First-principles data

Ag1 La3 Se7 Si1 in P6$_{3}$, hexagonal, temperature: 300 by Boltzmann equation in PET-MAD, on a structure that the potential relaxed and DFT didn't -> mean lattice thermal conductivity at 300 K by the Boltzmann equation in a learned potential 1.12 W/(m K), lattice thermal conductivity in its best direction at 300 K by the Boltzmann equation in a learned potential 1.58 W/(m K), lattice thermal conductivity in its worst direction at 300 K by the Boltzmann equation in a learned potential 0.88 W/(m K), ratio of the best direction's lattice thermal conductivity to the worst's at 300 K by the Boltzmann equation in a learned potential 1.80, mean lattice thermal conductivity with one isotope of each element at 300 K by the Boltzmann equation in a learned potential 1.13 W/(m K), mean width of the phonons, as a share of their frequency, at 300 K by the Boltzmann equation in a learned potential 2.3 %
Ge1 Si1 in F-43m, cubic, temperature: 300 by Boltzmann equation in PET-OMAD (on a structure that the potential relaxed and DFT didn't) -> mean lattice thermal conductivity at 300 K by the Boltzmann equation in a learned potential 106.6 W/(m K), lattice thermal conductivity in its best direction at 300 K by the Boltzmann equation in a learned potential 106.6 W/(m K), lattice thermal conductivity in its worst direction at 300 K by the Boltzmann equation in a learned potential 106.6 W/(m K), ratio of the best direction's lattice thermal conductivity to the worst's at 300 K by the Boltzmann equation in a learned potential 1.00, mean lattice thermal conductivity with one isotope of each element at 300 K by the Boltzmann equation in a learned potential 144.8 W/(m K), mean width of the phonons, as a share of their frequency, at 300 K by the Boltzmann equation in a learned potential 0.2 %
Be2 K1 Rb1 Sb2 in P-6m2, hexagonal, temperature: 300, grain: 50 by Boltzmann equation in PET-MAD, on a structure that the potential relaxed and DFT didn't -> mean lattice thermal conductivity at 300 K by the Boltzmann equation in a learned potential 5.89 W/(m K), lattice thermal conductivity in its best direction at 300 K by the Boltzmann equation in a learned potential 8.18 W/(m K), lattice thermal conductivity in its worst direction at 300 K by the Boltzmann equation in a learned potential 1.31 W/(m K), ratio of the best direction's lattice thermal conductivity to the worst's at 300 K by the Boltzmann equation in a learned potential 6.23, mean lattice thermal conductivity with one isotope of each element at 300 K by the Boltzmann equation in a learned potential 5.96 W/(m K), mean width of the phonons, as a share of their frequency, at 300 K by the Boltzmann equation in a learned potential 1.0 %
Al2 Lu1 O6 Sc1 in R3, rhombohedral, temperature: 300, grain: 20 by Boltzmann equation in PET-MAD, on a structure that the potential relaxed and DFT didn't -> mean lattice thermal conductivity at 300 K by the Boltzmann equation in a learned potential 8.21 W/(m K), lattice thermal conductivity in its best direction at 300 K by the Boltzmann equation in a learned potential 8.81 W/(m K), lattice thermal conductivity in its worst direction at 300 K by the Boltzmann equation in a learned potential 7.02 W/(m K), ratio of the best direction's lattice thermal conductivity to the worst's at 300 K by the Boltzmann equation in a learned potential 1.25, mean lattice thermal conductivity with one isotope of each element at 300 K by the Boltzmann equation in a learned potential 8.21 W/(m K), mean width of the phonons, as a share of their frequency, at 300 K by the Boltzmann equation in a learned potential 1.8 %
TlP2N3F2 in Fdd2, temperature: 300 by Boltzmann equation in PET-OMAD, on a structure that the potential relaxed and DFT didn't -> mean lattice thermal conductivity at 300 K by the Boltzmann equation in a learned potential 1.75 W/(m K), lattice thermal conductivity in its best direction at 300 K by the Boltzmann equation in a learned potential 2.10 W/(m K), lattice thermal conductivity in its worst direction at 300 K by the Boltzmann equation in a learned potential 1.45 W/(m K), ratio of the best direction's lattice thermal conductivity to the worst's at 300 K by the Boltzmann equation in a learned potential 1.44, mean lattice thermal conductivity with one isotope of each element at 300 K by the Boltzmann equation in a learned potential 1.75 W/(m K), mean width of the phonons, as a share of their frequency, at 300 K by the Boltzmann equation in a learned potential 3.7 %
Al3 Br1 Ge3 O12 Rb4 in P-43n, cubic, temperature: 300 by Boltzmann equation in PET-MAD, on a structure that the potential relaxed and DFT didn't -> mean lattice thermal conductivity at 300 K by the Boltzmann equation in a learned potential 1.15 W/(m K), lattice thermal conductivity in its best direction at 300 K by the Boltzmann equation in a learned potential 1.15 W/(m K), lattice thermal conductivity in its worst direction at 300 K by the Boltzmann equation in a learned potential 1.15 W/(m K), ratio of the best direction's lattice thermal conductivity to the worst's at 300 K by the Boltzmann equation in a learned potential 1.00, mean lattice thermal conductivity with one isotope of each element at 300 K by the Boltzmann equation in a learned potential 1.15 W/(m K), mean width of the phonons, as a share of their frequency, at 300 K by the Boltzmann equation in a learned potential 5.4 %
Ag2 Cu1 S4 Sb1 in Pmn2$_{1}$, orthorhombic, temperature: 300 by Boltzmann equation in PET-MAD, on a structure that the potential relaxed and DFT didn't -> mean lattice thermal conductivity at 300 K by the Boltzmann equation in a learned potential 0.66 W/(m K), mean lattice thermal conductivity with one isotope of each element at 300 K by the Boltzmann equation in a learned potential 0.66 W/(m K), mean width of the phonons, as a share of their frequency, at 300 K by the Boltzmann equation in a learned potential 6.6 %, share of the lattice thermal conductivity that is tunnelling between modes at 300 K by the Boltzmann equation in a learned potential 20 %, share of the heat-carrying phonons' scattering that is by four-phonon collisions at 300 K by the Boltzmann equation in a learned potential 25 %, free path beyond which half of the heat is carried at 300 K by the Boltzmann equation in a learned potential 16.1 nm
Ca1 Mg1 O6 Pt2 in C2/m, monoclinic, temperature: 300 by Boltzmann equation in PET-MAD, on a structure that the potential relaxed and DFT didn't -> mean lattice thermal conductivity at 300 K by the Boltzmann equation in a learned potential 13.86 W/(m K), lattice thermal conductivity in its best direction at 300 K by the Boltzmann equation in a learned potential 18.85 W/(m K), lattice thermal conductivity in its worst direction at 300 K by the Boltzmann equation in a learned potential 4.30 W/(m K), ratio of the best direction's lattice thermal conductivity to the worst's at 300 K by the Boltzmann equation in a learned potential 4.39, mean lattice thermal conductivity with one isotope of each element at 300 K by the Boltzmann equation in a learned potential 14.02 W/(m K), mean width of the phonons, as a share of their frequency, at 300 K by the Boltzmann equation in a learned potential 1.1 %